First-principles data

In1 K1 O2 (11-20) surface in No. 194, t_film = 6.6 Å by GGA-PBEsol -> calculated min. direct gap 2.043 eV
CaRh6As4 in P-6m2, neutral H interstitial, 33-atom cell by rev-vdW-DF2 -> near-Fermi-level density of states (DOS, window half-width ≈ 0.4 eV) 0.476 states/eV per atom
B2 C1 Co2 Tm1 (100) surface in No. 139, t_film = 3.5 Å by r²SCAN -> near-Fermi-level density of states (DOS, window half-width ≈ 0.2 eV) 0.759 states/eV per atom, spin polarization ratio near the Fermi energy -65.37 %, largest atomic spin magnetic moment 1.552 μB
Hf3 S5 Te3 Zr1 in No. 6, neutral Hf vacancy (4-fold site), 24-atom supercell, referenced to the pure elements by rVV10 -> energy of formation 5.14 eV
wadsleyite-type Zn2SiO4, Mn replacing Si, site fraction 1/4 by HSE (remark: doubtful: it includes the strain energy of another functional's geometry) -> substitution energy E_sub 5.03 eV
CrIr3 in Pm-3m, (311) surface, 5.7 Å film by r²SCAN -> work function φ 4.71 eV
Hf1 Sb1 Te1 (100) surface in No. 71, t_film = 7.7 Å by r²SCAN -> near-Fermi-level density of states (DOS, window half-width ≈ 0.2 eV) 0.430 states/eV per atom
InAl3As2Sb2 in R3m by HSE -> cell volume per atom 27.5 Å^3/atom